Calculated properties

compound; case; theory; remark; transition-state energy vs. reactants at infinite separation [eV]
(2×1)-reconstructed Ge(100) carrying one H on every dimer atom; "etch step (*Ge)2GeBr2 + Br(g) → (*Ge)GeBr3 + *Ge• (Br• breaking the Ge-Ge back bond; once the site has reacted with 1 HBr), surface area of 1.28 nm² per cell"; HSE06-D3(BJ)//r2SCAN+rVV10; "this method missed its lab check on barriers; a barrierless path may exist; its electronic state is in doubt; semilocal DFT tends to lower or remove radicals' barriers; the path was followed in a higher electronic state; the saddle covers only part of the step; without the halogen atom's spin-orbit coupling"; -0.90